First-principles data

formula, space group, method, result
EuNaO8S2, "P21/m, #11", DFT-r2SCAN, average Bader volume per Na atom 8.7 Å³; average Bader volume per Eu atom 15.0 Å³; average Bader volume per S atom 3.4 Å³; average Bader volume per O atom 15.8 Å³
La4RhSb (lanthanum rhodium antimonide), "C2/c, #15", DFT-r2SCAN, average Bader volume per La atom 29.5 Å³; average Bader volume per Rh atom 26.9 Å³; average Bader volume per Sb atom 41.0 Å³